Calculations on pyrrole adsorbed on α-cristobalite SiO2(101) with 4.9 single silanols per nm² (coverage 0.61 per nm², intact) with HSE06-D3//r²SCAN+rVV10 (remark: the same calculation in r2SCAN+rVV10 missed its lab check) yield an electronic adsorption energy ΔE_ads, exothermic negative of -0.79 eV.